1. Sr12RhAu6 in R-3: DFT-r2SCAN closest Sr–Rh contact distance 2.91 Å, closest Sr–Au contact distance 3.08 Å
2. tetragonal BaGaSn3 in I4mm: DFT-r2SCAN color coordinate L* 82, CIELAB a* 1, CIELAB yellow-blue coordinate b* -4, CIE 1976 a,b chroma 4